Computed values

HSE06 hybrid DFT gives NaTbSe₂ (R3̄m, rhombohedral) a largest on-site spin moment of 5.906 μB. DFT (PBEsol) predicts that BaSrCuO3 (Pmmm) (1 + 1 superlattice) has a formation energy of -2.08 eV atom⁻¹. DFT (PBEsol) predicts that Ti2Pt2CuPdAu2 (P-4m2) (1 + 1 superlattice) has a cell volume per atom of 14.9 Å3/atom. QSGW predicts that PbSeS (P2/m, monoclinic) (superlattice, 1/1 stacking) has a strong-absorption onset (α = 10 μm⁻¹) of 1.711 eV, a reflectance at 589 nm of 27.77 %, a real refractive index (589 nm) of 2.992, an extinction coefficient κ (λ = 589 nm) of 0.796, a real refractive index (193 nm) of 1.571 and an extinction coefficient κ (λ = 193 nm) of 1.919. PET-OMat-S (machine-learned potential) gives CsNiS₂ (R3̄m, rhombohedral) a formation energy of -0.41 eV atom⁻¹. PET-OMat-S (machine-learned potential) gives Mn₂FeNi (Cmmm, orthorhombic) a formation energy of 0.03 eV atom⁻¹. HSE06 hybrid DFT gives Au₈CuAgIn₂ (Pmma, orthorhombic) (superlattice, 2/2 stacking) a formation energy of -0.10 eV atom⁻¹. SevenNet-l3i5 (machine-learned potential) gives In₂SeS (P2/m, monoclinic) (superlattice, 1/1 stacking) (remark: doubtful: it relaxed to a cell whose proportions differ from the given one's by over 8%) a Hill-averaged shear modulus GH of 10.90 GPa, a Young's modulus (Voigt–Reuss–Hill average) of 27.14 GPa, an ω_max(Γ) of the simulation cell of 289.6 cm^-1, a Hill-averaged Poisson ratio of 0.245, a speed of sound (longitudinal, polycrystalline) of 2.546 km/s and a transverse sound velocity vt of the polycrystalline aggregate of 1.480 km/s.